Calculated properties

LDA run on monoclinic ZrTiO4 (Cm), +0.8% [010] uniaxial strain finished: cell volume per atom = 13 Å3/atom
r2SCAN run on monoclinic Y6ScInN8 (C2/m), +2.4% [001] uniaxial strain finished: cell volume per atom = 14 Å3/atom